ordered AgTe0.25S1.75 (space group P1); PET-OMat-S (machine-learned potential) (remark: doubtful: the cell and its end members may not have kept one structure); excess enthalpy over a mechanical mixture of Cc AgS2 and Cc AgTe2: -27.22 meV per atom